Simulation summary

When Ca2Cu4Te3Se [Cm, #8] is calculated with HSE06, the shortest distance from Cu to its first shell of neighbours is 2.499 Å and the longest distance from Cu to its first shell of neighbours is 2.939 Å. When Cu2CdSnSSe3 [Cm, #8] is calculated with r2SCAN, the shortest distance from Cu to its first shell of neighbours is 2.275 Å and the longest distance from Cu to its first shell of neighbours is 2.448 Å. When Ba2CuAgCd2S5 [Cm, #8] is calculated with HSE06, the shortest distance from Cu to its first shell of neighbours is 2.315 Å and the longest distance from Cu to its first shell of neighbours is 2.323 Å. We ran HSE06 on Cu2NiSiO4 [P2/m, #10] and found that its shortest distance from Cu to its first shell of neighbours is 1.854 Å and its longest distance from Cu to its first shell of neighbours is 1.859 Å. We ran r2SCAN on Cu2CdSnSTe3 [Cm, #8] and found that its shortest distance from Cu to its first shell of neighbours is 2.289 Å and its longest distance from Cu to its first shell of neighbours is 2.289 Å.